Simulation summary

orthorhombic Mo-Ni-Pd compound Mo2NiPd6 in Fmmm | r2SCAN+SOC | orbital moments (spins along c, Mo) 0.002 μB | orbital moments (spins along b, Mo) 0.004 μB